Simulation summary

At the DFT (PBEsol) level, CdB$_{2}$PbO$_{6}$ (R$\bar{3}$) (+1.2% (10$\bar{1}$0) biaxial strain) shows a lowest optical phonon frequency at Γ (imaginary shown as negative) of 110.0 cm-1, a mean high-frequency relative permittivity of 4.691 and a static refractive index n(0) averaged over directions of 2.166.